Calculated properties

At the GAM level, the point defect O_C (next to 3 Hf and 3 Zr) in Hf3ZrC2N2 in R3m (1/8 substitution) shows a D(E) averaged from about 0.4 eV below to about 0.4 eV above EF of 0.255 states/eV per atom.
At the PBEsol level, Al4NP3 in R3m shows a volume per atom of 17.8 Å³/atom.
According to LDA, the (11-20) surface of LaIrZn in P-6m2 (4.3 Å film) (remark: doubtful) has a D(E) averaged from about 0.2 eV below to about 0.2 eV above EF of 0.404 states/eV per atom.
At the HSE06 level, the (001) alpha-silver vanadium trioxide surface in C2/c (thickness t = 5.3 Å) shows a calculated Eg^dir of 3.414 eV.
According to r2SCAN+SOC, the neutral point defect v_Ti (site 3 of 4) in ZrTi4VN6 in P1 (36 atoms/cell) has a D(E) averaged from about 0.4 eV below to about 0.4 eV above EF of 0.397 states/eV per atom.
At the HISS level, a free-standing 2D crystal of W2S3Te in C2/m (1L nanosheet) shows a calculated energy gap of 2.16 eV.
According to r2SCAN+D3(BJ)+SOC, a free-standing 2D crystal of Hf3SnSe6Te2 in Cm (1L nanosheet) (remark: doubtful) has a work function φ of 5.47 eV.
At the optB88-vdW level, Y3MnAl3Ge2 in P-62m (remark: not the ground state) shows a calculated energy gap of 0.00 eV.
According to r²SCAN, LaIrCoSi2 in I-4m2 has a D(E) averaged from about 0.4 eV below to about 0.4 eV above EF of 0.488 states/eV per atom.
At the r2SCAN+SOC level, Pb substituting for Al (next to 7 Al, 3 Ir and 1 Ti) in TiIr2Al8 in Immm (6.25% Pb) (remark: doubtful: the average over energy may be far from the value at the Fermi level itself, and can even change the other way) shows a D(E) averaged from about 0.4 eV below to about 0.4 eV above EF of 0.240 states/eV per atom.
According to optB88-vdW, the (001) surface of HfGe in Fm-3m (10.7 Å film) has a work function φ of 4.50 eV.
According to r2SCAN+D3(BJ)-ATM, the point defect B_C (next to 1 Si and 3 W) in NbWSi2C4 in P3m1 (1/16 substitution) has a D(E) averaged from about 0.4 eV below to about 0.4 eV above EF of 0.334 states/eV per atom.
According to LDA, the (010) GeSiO4 surface in Cmmm (thickness t = 6.1 Å) has an ionization potential of 8.23 eV.
According to r²SCAN, Sr2Au3Al6 in P-62m has a unit-cell parameter a of 7.927 Å, a unit-cell parameter c of 4.314 Å, a crystal density of 6.564 g cm⁻³, a mean nearest-neighbour (NN) spacing of 2.729 Å and a shortest interatomic distance of 2.578 Å.
According to HSE06, the (110) double perovskite CaHe2ZrF6 surface (thickness t = 9.0 Å) has an E_surf of 0.57 J m⁻².
At the HSE06 level, the (100) In8Al surface in I4/mmm (thickness t = 5.1 Å) shows a calculated energy gap of 0.00 eV.